chlorine-doped 2H-WS$_{2}$ (P63/mmc) at a doping level of 5.7×10²⁰ atoms/cm³ (1.56% S-site substitution), bulk layered structure, periodically repeated neutral impurities, r2SCAN+rVV10 lattice of the pure host, spin-orbit coupling not included / TASK on r2SCAN+rVV10 geometries (remark: not checked against measurements; its carriers are neither clearly free nor bound; the conduction band edge is ill-defined) / doping-induced shift of the lowest majority-spin CBM sublevel -0.252 eV / spectral weight of the lowest level arising from conduction-band-edge splitting in the majority-spin channel 16 % / shift of the second-lowest majority-spin component of the split CBM relative to the undoped CBM -0.077 eV / spectral weight of the second-lowest level into which the conduction band edge splits (majority spin) 55 % / shift on doping of the third-lowest level into which the conduction band edge splits (majority spin) 0.026 eV / spectral weight of the third-lowest level into which the conduction band edge splits (majority spin) 13 %
tantalum-doped 2H-MoSe$_{2}$ (P63/mmc) at a doping concentration of 2.0×10²¹ cm⁻³ (12.5% of Mo sites), bulk layered structure, periodically repeated neutral impurities, r2SCAN+rVV10 lattice of the pure host, spin-orbit coupling not included / TASK on r2SCAN+rVV10 geometries (remark: not checked against measurements) / dopant-induced shift of the lowest split conduction-band-edge level in the minority spin channel 0.077 eV / spectral weight of the lowest component of the split conduction band minimum in the minority-spin channel 75 % / shift of the second-lowest minority-spin CBM-derived level upon doping 0.199 eV / spectral weight of the second-lowest CBM-derived level (minority spin) 14 %
InP (F-43m) with Ge on 6.25% of the In sites (1.2×10²¹ cm⁻³), periodic array of neutral dopants, at the undoped r2SCAN+rVV10 lattice, no spin-orbit coupling / TASK on r2SCAN geometries (remark: not checked against measurements; its carriers are neither clearly free nor bound; the conduction band edge is ill-defined) / doping-induced shift of the lowest majority-spin CBM sublevel -0.536 eV / spectral weight of the lowest level arising from conduction-band-edge splitting in the majority-spin channel 65 % / shift of the second-lowest majority-spin component of the split CBM relative to the undoped CBM 0.556 eV / spectral weight of the second-lowest level into which the conduction band edge splits (majority spin) 33 %
Ge (Fd-3m) with Tl on 1.56% of the Ge sites (6.8×10²⁰ cm⁻³), periodic array of neutral dopants, at the undoped r2SCAN lattice, no spin-orbit coupling, conduction band edge taken at L / r2SCAN meta-GGA (remark: not checked against measurements) / ΔE$_{C}$ on doping, lowest sublevel of the split edge 0.028 eV / unfolded spectral weight of the lowest component of the split conduction band minimum 73 % / change in energy on doping of the second-lowest level arising from the conduction band edge splitting 0.186 eV / spectral weight carried by the second-lowest level arising from the conduction-band-edge splitting 17 %
Ge (Fd-3m) with Te on 1.56% of the Ge sites (6.8×10²⁰ cm⁻³), periodic array of neutral dopants, at the undoped r2SCAN lattice, no spin-orbit coupling, conduction band edge taken at L / HSE06 on r2SCAN geometries (remark: not checked against measurements) / ΔE$_{C}$ on doping, lowest sublevel of the split edge -0.492 eV / unfolded spectral weight of the lowest component of the split conduction band minimum 17 % / change in energy on doping of the second-lowest level arising from the conduction band edge splitting -0.088 eV / spectral weight carried by the second-lowest level arising from the conduction-band-edge splitting 74 %
diamond-cubic Ge (Fd-3m) with 3.12% of its atoms replaced by Ga (1.4×10²¹ cm⁻³), periodic charge-neutral doping, pristine r2SCAN lattice constants, SOC not included, using the L-valley conduction band edge / HSE06 on r2SCAN geometries (remark: not checked against measurements) / ΔE$_{C}$ on doping, lowest sublevel of the split edge 0.048 eV / unfolded spectral weight of the lowest component of the split conduction band minimum 74 % / change in energy on doping of the second-lowest level arising from the conduction band edge splitting 0.284 eV / spectral weight carried by the second-lowest level arising from the conduction-band-edge splitting 23 %
Ge-doped GaAs (F-43m, 6.9×10²⁰ cm⁻³, 3.12% of Ga sites substituted), regularly spaced neutral dopants, constrained to the pristine r2SCAN cell, no SO coupling / LAK on r2SCAN geometries (remark: not checked against measurements; the conduction band edge is ill-defined) / ΔE$_{C}$ on doping, lowest sublevel of the split edge -0.284 eV / unfolded spectral weight of the lowest component of the split conduction band minimum 48 % / change in energy on doping of the second-lowest level arising from the conduction band edge splitting 0.073 eV / spectral weight carried by the second-lowest level arising from the conduction-band-edge splitting 49 %
C-doped SiGe (F-43m, 8.7×10²⁰ cm⁻³, 3.7% of Ge sites substituted), non-SOC calculation, ordered alloy host at its undoped r2SCAN lattice constants, periodic neutral impurity array / TASK on r2SCAN geometries (remark: not checked against measurements) / ΔE$_{C}$ on doping, lowest sublevel of the split edge -0.087 eV / unfolded spectral weight of the lowest component of the split conduction band minimum 75 % / change in energy on doping of the second-lowest level arising from the conduction band edge splitting 0.066 eV / spectral weight carried by the second-lowest level arising from the conduction-band-edge splitting 16 %
Ge (Fd-3m) with Ga on 0.781% of the Ge sites (3.4×10²⁰ cm⁻³), periodic array of neutral dopants, at the undoped r2SCAN lattice, no spin-orbit coupling, conduction band edge taken at L / TASK on r2SCAN geometries (remark: not checked against measurements) / ΔE$_{C}$ on doping, lowest sublevel of the split edge 0.021 eV / unfolded spectral weight of the lowest component of the split conduction band minimum 74 % / change in energy on doping of the second-lowest level arising from the conduction band edge splitting 0.068 eV / spectral weight carried by the second-lowest level arising from the conduction-band-edge splitting 22 %
diamond-cubic Si (Fd-3m) with 3.12% of its atoms replaced by N (1.5×10²¹ cm⁻³), periodically repeated neutral impurity with 3m point symmetry, at the pure host's r2SCAN lattice constants, SOC not included / TASK on r2SCAN geometries (remark: not checked against measurements; another form is close in energy, and other methods may prefer it) / dopant-induced shift of the lowest split conduction-band-edge level in the minority spin channel -0.176 eV / spectral weight of the lowest component of the split conduction band minimum in the minority-spin channel 52 % / shift of the second-lowest minority-spin CBM-derived level upon doping 0.381 eV / spectral weight of the second-lowest CBM-derived level (minority spin) 37 %
Ge-doped InAs (F-43m, 5.6×10²⁰ cm⁻³, 3.12% of In sites substituted), regular array of uncharged dopant atoms, r2SCAN+rVV10-optimized cell of the undoped host, spin-orbit effects omitted / r2SCAN meta-GGA (remark: not checked against measurements) / ΔE$_{C}$ on doping, lowest sublevel of the split edge -0.167 eV / unfolded spectral weight of the lowest component of the split conduction band minimum 90 % / change in energy on doping of the second-lowest level arising from the conduction band edge splitting 0.762 eV / spectral weight carried by the second-lowest level arising from the conduction-band-edge splitting 8 %
Te-doped 4H-SiC (P6₃mc, 3.0×10²¹ cm⁻³, 6.25% of Si sites substituted), periodic neutral impurity centers of C$_{1h}$ symmetry, pseudo-cubic site with a first shell of 4 C, pristine r2SCAN lattice vectors, non-SOC calculation / r2SCAN meta-GGA (remark: not checked against measurements; its carriers are neither clearly free nor bound; the conduction band edge is ill-defined) / ΔE$_{C}$ on doping, lowest sublevel of the split edge -1.603 eV / unfolded spectral weight of the lowest component of the split conduction band minimum 14 % / change in energy on doping of the second-lowest level arising from the conduction band edge splitting -0.203 eV / spectral weight carried by the second-lowest level arising from the conduction-band-edge splitting 32 % / doping-induced shift of the third-lowest sublevel of the split conduction band edge -0.072 eV / spectral weight of the third-lowest level into which the conduction band edge splits 18 %
Ge-doped InP (F-43m, 7.3×10²⁰ cm⁻³, 3.7% of In sites substituted), regular array of uncharged dopant atoms, r2SCAN+rVV10-optimized cell of the undoped host, spin-orbit effects omitted / TASK on r2SCAN geometries (remark: not checked against measurements; its carriers are neither clearly free nor bound; the conduction band edge is ill-defined) / ΔE$_{C}$ on doping, lowest sublevel of the split edge -0.576 eV / unfolded spectral weight of the lowest component of the split conduction band minimum 35 % / change in energy on doping of the second-lowest level arising from the conduction band edge splitting 0.168 eV / spectral weight carried by the second-lowest level arising from the conduction-band-edge splitting 63 %
N-doped SiGe (F-43m, 3.7×10²⁰ cm⁻³, 1.56% of Si sites substituted), non-SOC calculation, ordered alloy host at its undoped r2SCAN lattice constants, periodic neutral impurity array / r2SCAN meta-GGA (remark: not checked against measurements) / ΔE$_{C}$ on doping, lowest sublevel of the split edge -0.424 eV / unfolded spectral weight of the lowest component of the split conduction band minimum 7 % / change in energy on doping of the second-lowest level arising from the conduction band edge splitting 0.028 eV / spectral weight carried by the second-lowest level arising from the conduction-band-edge splitting 84 % / doping-induced shift of the third-lowest sublevel of the split conduction band edge 0.138 eV / spectral weight of the third-lowest level into which the conduction band edge splits 8 %
diamond-cubic Si (Fd-3m) with 3.12% of its atoms replaced by Bi (1.5×10²¹ cm⁻³), regularly spaced neutral dopants, constrained to the pristine r2SCAN cell, no SO coupling / TASK on r2SCAN geometries (remark: not checked against measurements) / ΔE$_{C}$ on doping, lowest sublevel of the split edge -0.217 eV / unfolded spectral weight of the lowest component of the split conduction band minimum 78 % / change in energy on doping of the second-lowest level arising from the conduction band edge splitting 0.298 eV / spectral weight carried by the second-lowest level arising from the conduction-band-edge splitting 18 %
chlorine-doped 2H-MoSe$_{2}$ (P63/mmc) at a doping concentration of 2.0×10²¹ cm⁻³ (6.25% of Se sites), bulk layered structure, periodically repeated neutral impurities, r2SCAN+rVV10 lattice of the pure host, spin-orbit coupling not included / LAK on r2SCAN+rVV10 geometries (remark: not checked against measurements; its carriers are neither clearly free nor bound; the conduction band edge is ill-defined) / doping-induced shift of the lowest majority-spin CBM sublevel -0.622 eV / spectral weight of the lowest level arising from conduction-band-edge splitting in the majority-spin channel 14 % / shift of the second-lowest majority-spin component of the split CBM relative to the undoped CBM -0.167 eV / spectral weight of the second-lowest level into which the conduction band edge splits (majority spin) 55 % / shift on doping of the third-lowest level into which the conduction band edge splits (majority spin) 0.134 eV / spectral weight of the third-lowest level into which the conduction band edge splits (majority spin) 16 %